Calculated properties

According to v2-sregTM, intermetallic AgCu2 (space group Cmcm, No. 63) ([100]–[010] shear strain: +4.5%) has an electronic density of states near the Fermi level (within about 0.2 eV) of 0.304 states/eV per atom.